Crystal, Space group, Case, Functional, "HSE06 band gap of the underlying bands, including spin–orbit coupling [eV]"
monoclinic ordered ZnGeAs0.5P1.5, "C2, monoclinic", -, r²SCAN's bands fitted to HSE06's (with spin-orbit coupling), 1.81
tetragonal AgGa2AsSe2, "I-4m2, tetragonal", -, r²SCAN's bands fitted to HSE06's (with spin-orbit coupling), 0.80
MgHgSe2, Pmn21, "temperature: 600, bands: hse06, carriers: electrons, doping: 19", r²SCAN's bands fitted to HSE06's (with spin-orbit coupling), 1.31
Cu2MgBr4, I-42m, -, r²SCAN's bands fitted to HSE06's (with spin-orbit coupling), 3.10
tetragonal Sc2MoO6, "P4_2/mnm, tetragonal", -, r²SCAN's bands fitted to HSE06's (with spin-orbit coupling), 3.14
orthorhombic HgSiN2, "Pna2_1, orthorhombic", -, r²SCAN's bands fitted to HSE06's (with spin-orbit coupling), 1.62
CaBi2Te4, R-3m, -, r²SCAN's bands fitted to HSE06's (with spin-orbit coupling), 0.13
orthorhombic ordered Hg0.25Cd0.75S, "Pmn2_1, orthorhombic", -, r²SCAN's bands fitted to HSE06's (with spin-orbit coupling), 1.72